First-principles data

amorphous In-Ga oxide (In:Ga = 1:5), Ga atom (neighbours O at 1.83, 1.83 and 1.84 Å; H at 1.67 Å; nearest metal Ga at 2.98 Å; 1.67 Å from the defect) at an O vacancy holding one H (charge +1; as H on metal; the missing O was bonded to 3 Ga; nearest metals Ga at 1.9 Å, Ga at 2.2 Å, Ga at 2.5 Å, Ga at 3.4 Å and Ga at 3.4 Å) | HSE06 ΔSCF on r2SCAN geometries (remark: not checked against measurements; a learned potential made the glass; includes a lasting rearrangement of the glass; without the cell's charged background, about 0.2 eV higher per unit of positive charge) | core-level Ga 2p binding-energy shift (relative to its element's mean in the defect-free film): -0.01 eV
hexagonal GaN, B_Ga–Nᵢ, charge +3, atom: Ga with 4 N at 1.90 to 2.45 Å, 3.3 Å from the defect | r2SCAN ΔSCF (remark: such values missed their lab check, which had only other elements) | core-level Ga 2p binding-energy shift (relative to the perfect crystal): 1.60 eV | initial-state part of the Ga 2p shift (relative to the perfect crystal): 1.67 eV | final-state (screening) part of the Ga 2p shift (relative to the perfect crystal): -0.07 eV
In-Ga-O in the amorphous phase (In:Ga at. ratio 1:2), Ga atom (with a share of the trapped electrons; neighbours O at 1.87, 1.97 and 2.11 Å; nearest metal In at 2.64 Å; 1.78 Å from the defect) at an O vacancy (charge 0; the missing O was bonded to 2 In and 1 Ga; nearest metals In at 1.6 Å, Ga at 1.8 Å, In at 2.7 Å, Ga at 3.0 Å and Ga at 3.3 Å) | LAK ΔSCF on r2SCAN geometries (remark: not checked against measurements; a learned potential made the glass) | core-level Ga 2p binding-energy shift (relative to its element's mean in the defect-free film): -0.08 eV
amorphous InGaZnO₄ (a-InGaZnO₄), Ga atom (neighbours O at 1.89, 1.91, 1.94 and 1.99 Å; H at 1.67 Å; nearest metal Ga at 2.88 Å; 1.67 Å from the defect) at interstitial H (charge -1; as H on metal; nearest metals Ga at 1.7 Å, Zn at 1.7 Å, Zn at 2.7 Å, Ga at 3.3 Å and Ga at 3.3 Å) | HSE06 ΔSCF on r2SCAN geometries (remark: not checked against measurements; a learned potential made the glass; usually not the lowest form at this charge; includes a lasting rearrangement of the glass; without the cell's charged background, about 0.2 eV higher per unit of positive charge) | core-level Ga 2p binding-energy shift (relative to its element's mean in the defect-free film): 0.00 eV
In-Ga-O in the amorphous phase (In:Ga at. ratio 2:1), Ga atom (neighbours O at 1.89, 1.89, 1.90 and 2.16 Å; H at 1.69 Å; nearest metal Ga at 3.09 Å; 1.69 Å from the defect) at interstitial H (charge -1; as H on metal; nearest metals Ga at 1.7 Å, In at 2.2 Å, In at 2.8 Å, Ga at 2.9 Å and Ga at 3.1 Å) | LAK ΔSCF on r2SCAN geometries (remark: not checked against measurements; a learned potential made the glass; the structure isn't a minimum in HSE06; usually not the lowest form at this charge; without the cell's charged background, about 0.2 eV higher per unit of positive charge) | core-level Ga 2p binding-energy shift (relative to its element's mean in the defect-free film): -0.38 eV
amorphous multicomponent oxide with In, Ga and Zn cations in a mole ratio of 1:3:6, Ga atom (with a share of the trapped electrons; neighbours O at 1.87, 1.89 and 2.01 Å; nearest metal Zn at 2.66 Å; 1.46 Å from the defect) at an O vacancy with one H 2.3 Å away (charge -1; as H on metal; the missing O was bonded to 1 Ga and 3 Zn; the metals nearest to the vacant site are Ga at 1.5 Å, Zn at 1.7 Å, Zn at 1.7 Å, Zn at 2.6 Å and In at 3.4 Å) | HSE06 ΔSCF on r2SCAN geometries (remark: not checked against measurements; a learned potential made the glass; metals trap two of the electrons, and in HSE06 such forms are almost never as stable as charge +1; without the cell's charged background, about 0.2 eV higher per unit of positive charge) | core-level Ga 2p binding-energy shift (relative to its element's mean in the defect-free film): -0.46 eV
amorphous multicomponent oxide with In, Ga and Zn cations in a mole ratio of 1:4:1, Ga atom (neighbours O at 1.82, 1.85, 1.88 and 1.88 Å; nearest metal Zn at 2.81 Å), no defects, quench #6 | r2SCAN ΔSCF (remark: not checked against measurements; a learned potential made the glass) | core-level Ga 2p binding-energy shift (relative to its element's mean in the defect-free film): -0.14 eV
amorphous Ga₂O₃ (a-Ga₂O₃), Ga atom (with a share of the trapped electrons; neighbours O at 1.88, 1.88 and 1.97 Å; nearest metal Ga at 2.45 Å; 3.74 Å from the defect) at interstitial H (charge -1; as a hydroxyl; nearest metals Ga at 2.3 Å, Ga at 2.5 Å, Ga at 2.7 Å, Ga at 2.8 Å and Ga at 3.0 Å) | LAK ΔSCF on r2SCAN geometries (remark: not checked against measurements; a learned potential made the glass; metals trap two of the electrons; includes a lasting rearrangement of the glass; without the cell's charged background, about 0.2 eV higher per unit of positive charge) | core-level Ga 2p binding-energy shift (relative to its element's mean in the defect-free film): -0.47 eV